Simulation summary

HZO (HfZrO4) (No. 7), scandium atom occupying a hafnium lattice site paired with a strontium atom occupying a hafnium lattice site, chemically ordered alloy, most stable configuration at every charge state by DD-r²SCAN (remark: the pair may not be bound; not checked against measurements) => minimum principal component of the elastic dipole tensor, charge state -3, Fermi level at the valence band maximum (positive for expansion) 14.9 eV, intermediate principal double-force moment of the defect (elastic dipole, positive = expansive), charge -3, Fermi level at the top of the valence band 25.4 eV, most positive principal value of the elastic dipole tensor for charge state -3, Fermi level pinned at the VBM (positive for an expansive defect) 31.8 eV
diamond cubic silicon (No. 227), gold substitutional paired with interstitial chromium, most stable configuration of each charge state by HSE06 => lowest principal elastic dipole moment at charge 0 (positive sign: defect expands the lattice) 2.9 eV, middle principal value of the elastic dipole tensor Pij at q = 0 (positive = expands the crystal) 2.9 eV, highest principal component of the elastic dipole tensor, P_max (charge state 0, positive for expansion of the host) 12.8 eV
sapphire (aluminium oxide), interstitial tantalum, most stable configuration of each charge state by DD-r²SCAN (remark: the same atoms are lower as another defect; a doubtful state; the supercell may bias an open shell's anisotropy; not checked against measurements) => minimum principal component of the elastic dipole tensor, charge state +4, Fermi level at the valence band maximum (positive for expansion) 27.5 eV, intermediate principal double-force moment of the defect (elastic dipole, positive = expansive), charge +4, Fermi level at the top of the valence band 27.5 eV, most positive principal value of the elastic dipole tensor for charge state +4, Fermi level pinned at the VBM (positive for an expansive defect) 70.1 eV
w-aluminum nitride, zirconium atom occupying an aluminum lattice site paired with a zirconium atom occupying an aluminum lattice site, most stable configuration of each charge state by HSE06 (remark: not checked against measurements) => minimum principal component of the elastic dipole tensor, charge state +1, Fermi level at the valence band maximum (positive for expansion) 20.8 eV, intermediate principal double-force moment of the defect (elastic dipole, positive = expansive), charge +1, Fermi level at the top of the valence band 25.2 eV, most positive principal value of the elastic dipole tensor for charge state +1, Fermi level pinned at the VBM (positive for an expansive defect) 25.8 eV
4H-SiC (P63mc), Be on Si's site next to Ti on Si's site, in its lowest form at each charge by HSE06 (remark: not checked against measurements) => minimum principal component of the elastic dipole tensor, charge state -2, Fermi level at the valence band maximum (positive for expansion) 4.4 eV, intermediate principal double-force moment of the defect (elastic dipole, positive = expansive), charge -2, Fermi level at the top of the valence band 7.1 eV, most positive principal value of the elastic dipole tensor for charge state -2, Fermi level pinned at the VBM (positive for an expansive defect) 7.3 eV